Calculated properties

When C49 TiSi2 in Cmcm, no. 63 (uniaxial [001] strain of +3%) is calculated with rMS-RPBEl, the density of states within about 0.2 eV of the Fermi level is 0.264 states/eV per atom, the energy relative to the unstrained cell is 10.53 meV/atom and the uniaxial stress, positive in tension is 7.816 GPa. When YAu2Si2 in I4/mmm is calculated with GAM, the density of states within about 0.2 eV of the Fermi level is 0.211 states/eV per atom. When IrPt in Pmma, no. 51 (fixed CoPt cell) is calculated with PBEsol+SOC, the density of states within about 0.2 eV of the Fermi level is 1.294 states/eV per atom. We ran SG4 on CdSb2 in I4122 (+1.5% biaxial strain in the (110) plane, other dimensions held) and found that its density of states within about 0.2 eV of the Fermi level is 0.144 states/eV per atom, its energy relative to the unstrained cell is 3.497 meV/atom and its mean in-plane stress, positive in tension is 1.311 GPa. We ran DFT (r2SCAN) on Ba2Cd2As2O in I4/mmm, no. 139 and found that its density of states within about 0.2 eV of the Fermi level is 0.083 states/eV per atom, its shear modulus (Hill average) is 24.28 GPa, its Young's modulus (Hill average) is 62.23 GPa, its elastic constant C11 is 93.53 GPa, its elastic constant C12 is 50.58 GPa and its elastic constant C13 is 18.54 GPa. We ran WC on β-MoGe2 (uniaxial [100] strain of -3.6%) and found that its density of states within about 0.2 eV of the Fermi level is 0.295 states/eV per atom, its mean Fermi velocity is 4.311 10⁵ m/s, its energy relative to the unstrained cell is 17.00 meV/atom and its uniaxial stress, positive in tension is -10.32 GPa. When NbSTe in P3m1 is calculated with N12, the density of states within about 0.2 eV of the Fermi level is 0.817 states/eV per atom. We ran DFT (r2SCAN) on Ru3RhAl4 in Pmmm, no. 47 and found that its density of states within about 0.2 eV of the Fermi level is 0.631 states/eV per atom. We ran hybrid DFT (HSE06) on Mg6GaSn in Amm2, no. 38 (remark: doubtful: the k-mesh, or the interpolation on it, may be too coarse) and found that its density of states within about 0.2 eV of the Fermi level is 0.385 states/eV per atom. We ran hybrid DFT (HSE06) on Zr2Ni2Ga in Cmmm, no. 65 and found that its density of states within about 0.2 eV of the Fermi level is 0.596 states/eV per atom. We ran AM05 on Hf5Cd in P4/mmm, no. 123 (+2% [100] uniaxial strain, lateral dimensions fixed) and found that its density of states within about 0.2 eV of the Fermi level is 1.166 states/eV per atom, its energy relative to the unstrained cell is 4.344 meV/atom and its uniaxial stress, positive in tension is 3.273 GPa. We ran mBEEF on CdSnTe2 in R-3m, no. 166 and found that its density of states within about 0.2 eV of the Fermi level is 0.238 states/eV per atom and its mean Fermi velocity is 5.686 10⁵ m/s.